| Compound | Space group | Case | Functional | Result |
|---|---|---|---|---|
| pyrite-type osmium disulfide | Pa-3, No. 205 | - | r²SCAN | electric field gradient V_zz at Os -7.82 ×10²¹ V/m²; η_Q(Os) 0.00; abs(C_Q) for Os 163 MHz; maximum osmium nuclear quadrupole resonance (NQR) frequency 81.3 MHz |
| Ba2Ni2Ge | R-3m | - | r2SCAN+rVV10 | electric field gradient V_zz at Ba -6.72 ×10²¹ V/m²; abs(C_Q) for Ba 38.3 MHz; maximum barium nuclear quadrupole resonance (NQR) frequency 19.2 MHz; electric field gradient V_zz at Ni 3.72 ×10²¹ V/m²; abs(C_Q) for Ni 14.6 MHz; maximum nickel nuclear quadrupole resonance (NQR) frequency 7.29 MHz |
| ScMn2Ba3O9 | P63/mmc, No. 194 | - | r2SCAN+U | electric field gradient V_zz at Mn -0.26 ×10²¹ V/m²; η_Q(Mn) 0.00; abs(C_Q) for Mn 2.05 MHz; maximum manganese nuclear quadrupole resonance (NQR) frequency 0.616 MHz |
| Ir4NiW3 | I4/mmm, No. 139 | - | r²SCAN | electric field gradient V_zz at Ir -0.46 ×10²¹ V/m²; η_Q(Ir) 0.41 |
| RhCoLa3 | P21/m, No. 11 | - | r²SCAN | electric field gradient V_zz at Co -3.57 ×10²¹ V/m²; η_Q(Co) 0.02; abs(C_Q) for Co 36.2 MHz; maximum cobalt nuclear quadrupole resonance (NQR) frequency 7.76 MHz; electric field gradient V_zz at Rh -8.38 ×10²¹ V/m²; η_Q(Rh) 0.42 |
| Au2La | P6/mmm, No. 191 | - | r²SCAN | electric field gradient V_zz at Au 35.6 ×10²¹ V/m²; η_Q(Au) 0.00 |
| Sn3IrMg3 | P63/mmc, No. 194 | - | r²SCAN | electric field gradient V_zz at Ir -5.51 ×10²¹ V/m²; η_Q(Ir) 0.00 |
| Al2IrCr2B2 | Cmmm, No. 65 | - | r²SCAN | electric field gradient V_zz at Ir 1.84 ×10²¹ V/m²; η_Q(Ir) 0.67 |
| CuHgF4 | I4/mcm | - | r2SCAN+U | electric field gradient V_zz at Hg 3.84 ×10²¹ V/m²; η_Q(Hg) 0.00 |
| ordered SnTe0.5Se0.5 | R-3m, No. 166 | Sn-119 Moessbauer spectrometry | r2SCAN+rVV10 | electric field gradient V_zz at Sn -0.142 ×10²¹ V/m² |
| Ag2PtIrLa4 | P2/m, No. 10 | - | r²SCAN | electric field gradient V_zz at Ir -6.01 ×10²¹ V/m²; η_Q(Ir) 0.49; abs(C_Q) for Ir 118 MHz; maximum iridium nuclear quadrupole resonance (NQR) frequency 61.6 MHz; electric field gradient V_zz at Pt -6.51 ×10²¹ V/m²; η_Q(Pt) 0.08 |
| K5AuP2 | P63/mmc | - | r2SCAN+rVV10 | electric field gradient V_zz at Au -63.8 ×10²¹ V/m²; η_Q(Au) 0.00; abs(C_Q) for Au 844 MHz; maximum gold nuclear quadrupole resonance (NQR) frequency 422 MHz |
| AuNa6Br8 | I4/mmm, No. 139 | - | r2SCAN+rVV10 | electric field gradient V_zz at Au -3.31 ×10²¹ V/m²; η_Q(Au) 0.00; abs(C_Q) for Au 43.8 MHz; maximum gold nuclear quadrupole resonance (NQR) frequency 21.9 MHz |
| Zr10AuBi6 | P-31m | - | r²SCAN | electric field gradient V_zz at Au 14.3 ×10²¹ V/m²; η_Q(Au) 0.00; abs(C_Q) for Au 189 MHz; maximum gold nuclear quadrupole resonance (NQR) frequency 94.3 MHz |
| Rh2PtGe | Cmcm | - | r²SCAN | electric field gradient V_zz at Pt 6.51 ×10²¹ V/m²; η_Q(Pt) 0.29 |
| PtMnHf2 | P4/mmm, No. 123 | - | r²SCAN | electric field gradient V_zz at Hf -2.98 ×10²¹ V/m²; η_Q(Hf) 0.97; abs(C_Q) for Hf 243 MHz; maximum hafnium nuclear quadrupole resonance (NQR) frequency 46.7 MHz; electric field gradient V_zz at Mn -0.14 ×10²¹ V/m² |